{"compound": "wurtzite gallium mononitride", "space_group": "No. 186", "system": "Mn_{Ga}–Mg_{Ga}, charge +1, spin 1, about Cs symmetry, nucleus: Ga with 4 N at 1.93 to 2.05 Å, 3.19 Å from the atom with the most spin", "method": "r2SCAN on HSE06 geometries", "⁶⁹Ga nuclear quadrupole coupling eQV_zz/h [MHz]": 27.3, "atomic spin population (Voronoi partitioning) [electrons]": 0.008}